First-principles data

| crystal | system | method | remark | result |
|---|---|---|---|---|
| H-saturated Ge(100)-(2×1) dimer surface, one H per dimer atom | reaction Ge-H* + GaMe3 → Ge-GaMe2* + CH4 (ligand exchange on a hydrogen-ended surface), slab model with a 1.28 nm² lateral cell | transition-state theory on RPBE//r2SCAN+rVV10 | not checked against measurements | log10 of the gas-surface reaction rate in s⁻¹ per free site at a reactant gas pressure of 1 Torr and 100 °C -17.7; log10 of the gas-surface reaction rate in s⁻¹ per free site at a reactant gas pressure of 1 Torr and 200 °C -14.0; log10 of the gas-surface reaction rate in s⁻¹ per free site at a reactant gas pressure of 1 Torr and 300 °C -11.5; log10 of the gas-surface reaction rate in s⁻¹ per free site at a reactant gas pressure of 1 Torr and 400 °C -9.7 |
| otherwise H-covered diamond(111) | reaction H(g) + NH2* → NH* + H2(g) (abstraction by a radical) at a surface C atom, a neighbouring C bears H, 0.88 nm² cell | transition-state theory on HSE06-D3(BJ)//r2SCAN+rVV10 with a CCSD(T) cluster correction | r2SCAN+rVV10 missed its lab check on barriers | log10 of the gas-surface reaction rate in s⁻¹ per free site at a reactant gas pressure of 1 Torr and 700 °C 2.3; log10 of the gas-surface reaction rate in s⁻¹ per free site at a reactant gas pressure of 1 Torr and 900 °C 2.8; log10 of the gas-surface reaction rate in s⁻¹ per free site at a reactant gas pressure of 1 Torr and 1100 °C 3.1 |